Simulation summary

Compound & Space group & Functional & Lowest zone-centre optic mode frequency (negative when imaginary) [cm^-1] \\
\hline
AlMn$_2$Nb & Fm-3m, cubic & GGA-PBEsol & 239.5 \\